* Ge4SeS3 (P-1), B on Ge's site, an ordered alloy, on the 2i site with 2 S + 1 Se neighbours at a mean 2.47 Å: r2SCAN+rVV10 distance from the B atom to its nearest neighbour, S (charge +1) 1.81 Å, displacement of the B atom from the lattice site (charge +1) 1.13 Å, distance from the B atom to its nearest neighbour, S (charge -1) 1.88 Å, displacement of the B atom from the lattice site (charge -1) 1.56 Å